As measured, CsBa2Br5 (P21/c) has a density of 4.48 g/cm³ (single crystal, Eu-doped). According to DFT-HSE06, CsBa2Br5 (Cmcm) has a calculated minimum direct band gap of 5.71 eV, a calculated energy gap including spin-orbit interaction of 5.61 eV, a ρ of 3.60 g cm⁻³ and an energy relative to competing phases of 50 meV atom⁻¹.
According to DFT-HSE06, lead ferrotantalate (Pb2FeTaO6) (I4mm) has a calculated minimum direct band gap of 3.34 eV and a ρ of 9.21 g cm⁻³.
At the rev-vdW-DF2 level, SrCaSbI (R3m) shows a calculated minimum direct band gap of 1.45 eV.
At the DFT-HSE06 level, Ti3Co2Cu2Sb4 (P-4m2) shows a calculated minimum direct band gap of 0.65 eV.
According to r²SCANh, Bi2ZnO4 (P4_2/mbc) has a calculated minimum direct band gap of 3.48 eV, a calculated energy gap including spin-orbit interaction of 3.41 eV, a ρ of 8.08 g cm⁻³ and an energy relative to competing phases of 43 meV atom⁻¹.
According to DFT-HSE06, K3Na2LiAsP17 (P1) has a calculated minimum direct band gap of 2.41 eV, a ρ of 2.03 g cm⁻³ and an energy relative to competing phases of 20 meV atom⁻¹.
According to r²SCAN+U, ErCuO2 (P6_3/mmc) (remark: 4f levels left out) has a calculated minimum direct band gap of 3.47 eV.
At the DFT-HSE06 level, CaMgZn2O4 (Cmc2_1) shows a calculated minimum direct band gap of 3.72 eV.
According to DFT-HSE06, HgTe2 (P3_221) has a calculated minimum direct band gap of 1.44 eV.
Measurements on Na2SO3 (P-3) find a density of 2.633 g/cm³ (288 K). At the HSE06+D3 level, disodium sulfite (Na2SO3) (P-3) shows a calculated minimum direct band gap of 6.82 eV, a ρ of 2.79 g cm⁻³ and an energy relative to competing phases of 70 meV atom⁻¹.
At the DFT-HSE06 level, LiAlW2N4 (Pnnm) shows a calculated minimum direct band gap of 2.34 eV and a calculated energy gap including spin-orbit interaction of 1.29 eV.
At the DFT-HSE06 level, Li4PbTe3 (R-3m) shows a calculated minimum direct band gap of 2.36 eV.